Within PBEsol ΔSCF on r2SCAN+rVV10 geometries, a C atom (bonded to 2 H, C and Al; one of 3 alike) of intact adsorbed AlEt3 on bare MgO (100) substrate (surface coverage 0.71 nm⁻²) (remark: its lab check passed, but had no case like this) is found to have a C 1s binding energy (referenced to the vacuum level of the adsorbate-free surface, calibrated to one measured line) of 287.81 eV.

Within RPBE + defect scattering theory, O at an interstitial site neighboring a Mo-site vacancy in Al₅Mo in R3̄c (remark: not checked against measurements) is found to have an average residual resistivity per at.% over crystal directions, dilute limit of 107 μΩ cm per at.%.

Within r2SCAN+rVV10, the band of the O-H stretch of weakly hydrogen-bonded OH bonded to two Al (2 modes per cell) at the reacting site before the step O-H* + O-HfCl3* → (O)2HfCl2* + HCl (earlier: HfCl4 binds at O-H and loses Cl as HCl) on hydroxylated α-Al2O3(0001), with 15.3 bridging OH per nm² (1.4 nm² cell) (remark: not checked against measurements) is found to have an IR intensity per cell with the field normal to the surface of 170 km/mol.

Within RPBE, a dangling bond of C3≡Si• type near the Al₂O₃/4H-SiC(0001) interface (0.8 Å into the 4H-SiC from interface 1, the Si face, (0001), of 4H-SiC against Al2O3, total charge 0, reaction: Si• + HCl → Si-Cl + H) (remark: one path at one site in one model; the path dips below its end; not checked against measurements) is found to have a final-state energy relative to the isolated neutral dangling bond and gas-phase HCl of 1.34 eV.

Within HSE06, a P dopant on a Ga site in luzonite Ga₀.₇₅Al₀.₂₅As in P4̄3m (alloy with an ordered atomic arrangement) is found to have a ZPL position for electron capture by a center of charge +2 of 0.92 eV, a relaxation energy for electron capture in charge state +2 of 0.17 eV, an average phonon energy ⟨ħω⟩ for electron trapping at a defect of charge +2 of 28 meV, a lower bound on the electron–phonon coupling strength (Huang–Rhys S) for electron capture at defect charge +2 of 6.3, a classical barrier for electron capture by multiphonon emission at a center of charge +2 of 0.81 eV and a PL peak position for radiative electron capture by the +2 charge state of 0.75 eV.

An O atom (neighbours Zn at 1.86 Å (which has 2 O), Zn at 1.94 Å (4 O), In at 2.06 Å (5 O); 3.39 Å from the defect) at an O vacancy holding one H (charge -1; as H on metal; the missing O was bonded to 1 In and 3 Zn; nearest metals Zn at 1.7 Å, Zn at 1.9 Å, Zn at 2.0 Å, In at 2.4 Å and Zn at 3.6 Å) in amorphous 1:1:4 indium-gallium-zinc oxide was studied in HSE06 on r2SCAN geometries (remark: such values missed their lab check; a learned potential made the glass; it may ionize in a larger cell; metals trap two of the electrons, and in HSE06 such forms are almost never as stable as charge +1; includes a lasting rearrangement of the glass), where its oxygen-17 quadrupolar coupling C_Q equals 4.71 MHz and its quadrupolar asymmetry equals 0.70.

Within r2SCAN molecular dynamics, the Sb PKA in Sb₂Te₃ (Bi2Te3-type, 6 Te nearest neighbours, 140 atoms, 0 K, lattice fixed at r2SCAN+rVV10, PKA launched about 3° off [112̄0], 43° away from a bonded neighbour, passing 0.2 Å from the Sb atom lying 4.3 Å ahead) (remark: not checked against measurements; from the kinematics of one head-on collision with a free atom) is found to have a minimum hydrogen ion kinetic energy to reach the recoil threshold for any stable defect of 222 eV, a minimum helium ion kinetic energy to reach the recoil threshold for any stable defect of 58.7 eV, a minimum boron ion kinetic energy to reach the recoil threshold for any stable defect of 24.2 eV, a minimum fluorine ion kinetic energy to reach the recoil threshold for any stable defect of 15.5 eV, a minimum argon ion kinetic energy to reach the recoil threshold for any stable defect of 9.73 eV and a minimum arsenic ion kinetic energy to reach the recoil threshold for any stable defect of 7.68 eV.

An O atom (in C3H7AlO; bonded to C and Al) of the adsorbed product of the step O-H* + O-AlMe(OiPr)* → (O)2Al(OiPr)* + CH4 (earlier: AlMe2(OiPr) monomer binds at O-H and loses Me as CH4) on a-Ta₂O₅ functionalized with OH at 4.7 groups/nm² (surface coverage 0.79 nm⁻²) was studied in PBEsol ΔSCF on r2SCAN+rVV10 geometries (remark: its lab check passed, but had no case like this; one small patch, and a learned potential made the glass; the surface is metastable, as it has a lower form; the product may have lower forms), where its O 1s binding energy (referenced to the vacuum level of the adsorbate-free surface, calibrated to one measured line) equals 536.16 eV and its binding energy offset of the oxygen 1s photoemission peak from the substrate's own peak equals 0.82 eV.

Within r2SCAN, O interstitial near the amorphous HfO₂/amorphous Al₂O₃ interface (amorphous Al₂O₃ layer, 5.1 Å away from interface 2, bonded to 2 oxygen when the charge is +2 and to 3 aluminum when it is -2) (remark: one site in one model; shallow levels aren't counted; includes a wider rearrangement of the stack; the defect moves or rebonds away from this site) is found to have a thermodynamically stable charge state with EF at the valence band maximum of amorphous HfO₂ of 0.00 e and a thermodynamically stable charge state for EF at the a-HfO₂ CBM of -2 e.

AlH(CH₃)₂* dissociation to AlH(CH₃)* and CH₃* on the Al-terminated Al₃Ta(110) surface at a precoverage of 5.7 I nm⁻² (lateral cell area: 1.4 nm²) was studied in r2SCAN+rVV10//rev-vdW-DF2 (remark: this method puts whole depositions too far uphill; an adsorbed state may be short-lived; the layer rearranges into a higher form than its reference, and a lower one may exist), where its reaction energy E_rxn, non-interacting separate adsorbates equals 0.27 eV.

Within r2SCAN on HSE06 geometries, a substitutional Pt dopant neighboring Na at an interstitial site in diamond cubic Si (charge 0, spin 1/2, about C1 symmetry, nucleus: Si with 1 Pt at 2.32 Å and 3 Si at 2.33 to 2.38 Å, 2.32 Å from the atom with the most spin) (remark: the ground state is unsure) is found to have an integrated spin magnetization in the atom's Voronoi volume of 0.106 electrons.

a bilayer of MoSiGeN4 (N-Ge-N-Mo-N-Si-N from the bottom) on WSi2N4 in AbBcBbA AcCbCcA stacking (sites lettered from the bottom, anions in capitals, strained to a common lattice) was studied in rev-vdW-DF2 (remark: not checked against measurements), where its E − E(AbBcBbA BaAcAaB) equals 72.18 meV per unit cell, its van der Waals gap (distance between facing atomic planes) equals 3.423 Å and its dipole potential step (upper vacuum relative to lower vacuum) equals 555.2 mV.

Within PBEsol on r2SCAN geometries, an O vacancy (2.0 Å into the monoclinic HfO2(001) from the electrode's outer plane; nearest its centre are N at 0.2 Å, Hf at 2.0 Å and Hf at 2.0 Å) in a stack of monoclinic HfO₂(001) slab confined between the (001) faces of two TaN electrodes (remark: atoms' shifts narrowly missed their lab check; one small model of the interface; the stack has a lower, rebuilt form; atoms move off their sites) is found to have an initial-state contribution to the defect-induced O 1s binding-energy shift of an atom 3.4 Å from the defect's center of -0.08 eV, a change in O 1s binding energy on introducing the defect (initial-state model, 2-atom average at 3.5 Å from the defect centre) of -0.06 eV, an initial-state contribution to the defect-induced Ta 4f binding-energy shift of an atom 3.5 Å from the defect's center of -0.25 eV and an initial-state contribution to the defect-induced Ta 4f binding-energy shift of an atom 3.6 Å from the defect's center of 0.05 eV.

Within PBEsol, the band of the bend of OH bonded to Si (mixed with the Si-O stretch of OH bonded to Si; motion of the slab's own bonds; one mode per cell) at the reacting site before the step O-H* + Ir(EtCp)(cod) → O-Ir(cod)* + EtCpH (cod = 1,5-cyclooctadiene) on SiO₂(101) (α-cristobalite, 4.9 single silanols/nm²) (A_cell = 1.6 nm²) (remark: not checked against measurements; rough, from few k-points) is found to have an in-plane IR intensity per cell (x + y) of 110 km/mol.

Within LAK on r2SCAN geometries, anatase TiO2 (I41/amd) with W on 6.25% of the Ti sites (1.8×10²¹ cm⁻³) (periodic array of neutral dopants, at the undoped r2SCAN lattice, no spin-orbit coupling) (remark: not checked against measurements) is found to have a doping-induced valence band edge shift (aligned at the host cores) of -0.165 eV, a fraction of spectral weight preserved at the valence band edge of 98 %, a VBM weight on W of 0.2 % and a minority-minus-majority spin splitting of the valence band maximum (VBM) of 0.001 eV.

Within HSE06 on r2SCAN geometries, a Zn atom (bonded to 3 O; to 4 O without the defect; 1.90 Å from the defect) at an O vacancy with one H 3.8 Å away (charge -1; as H on metal; the missing O was bonded to 1 Ga and 2 Zn; the metals nearest to the vacant site are In at 1.6 Å, In at 1.8 Å, Zn at 1.9 Å, Zn at 3.5 Å and In at 3.6 Å) in amorphous 5:1:3 indium-gallium-zinc oxide (remark: such values missed their lab check; a learned potential made the glass; it may ionize in a larger cell; metals trap two of the electrons, and in HSE06 such forms are almost never as stable as charge +1) is found to have a zinc-67 quadrupolar coupling C_Q of 43.0 MHz.